Calculations on Cd4ZnSeTe4 (No. 160) with PET-OMat-S (machine-learned potential) yield an atomic volume of 33.6 Å³/atom.
With DFT (r2SCAN), we obtain for Heusler NbCo2Al (No. 225) an atomic volume of 13.1 Å³/atom.